Simulation summary

α-cristobalite SiO2(101) slab with a surface concentration of 4.9 F atoms per nm², ligand transfer F* + GeCl4 → Cl* + GeFCl3, which hands Cl to a top Si atom (originally bonded to 3 O and 1 F), 1.63 nm² cell / RPBE//r2SCAN+rVV10 (remark: r2SCAN+rVV10 missed its lab check on barriers) / barrier height measured from the adsorbed state: 2.45 eV / energy of the TS referenced to the separated reactants: 2.71 eV / reverse barrier from the adsorbed products: 1.91 eV / largest cumulative energy rise from any state to a later one on the reaction and desorption pathway: 2.71 eV